- phenacite-type germanium nitride: OFR2 computed smallest direct gap 2.006 eV
- ScInAl$_{2}$N$_{4}$ (space group P2/m), at 4 GPa: PET-MAD-S 1.6 (machine-learned potential) mean lattice thermal conductivity at 300 K 17.93 W/(m K), mean lattice thermal conductivity at 300 K with a single isotope of each element 17.95 W/(m K)
- BaAuGa2Si (space group I4mm): PET-OMat-S (machine-learned potential) volume 22.6 Å³ per atom
- AlB3Sb3As (space group Pm): HSE (remark: doubtful: it includes the strain energy of another functional's geometry) formation energy 0.27 eV per atom
- Na$_{2}$MgSbH (space group P4/mmm): vdW-DF2 formation energy -0.34 eV per atom
- AlBN2 (space group P-4m2), +1% biaxial strain in the (001) plane: GGA-PBEsol lowest optical phonon at the zone centre (negative if imaginary) 235.4 cm⁻¹, mean lattice thermal conductivity at 300 K 113.4 W/(m K), lattice thermal conductivity across the c axis at 300 K 130.9 W/(m K), lattice thermal conductivity along the c axis at 300 K 78.49 W/(m K), mean lattice thermal conductivity at 300 K with a single isotope of each element 116.4 W/(m K)
- HgZn$_{4}$S$_{4}$Se (space group Imm2): GGA-PBEsol mean electron effective mass 0.12 electron masses
- Lu$_{2}$BiSbO$_{6}$ (space group R3), +0.5% biaxial strain in the (0001) plane: GGA-PBEsol strain normal to the (0001) plane -0.037 %